We ran DFT-r2SCAN on orthorhombic LaFeO3 (Pnma) and found that its elastic shear modulus is 81 GPa and its Young modulus is 211 GPa. As measured, LaFeO3 (Pnma) has a Young's modulus of 213 GPa (ceramic).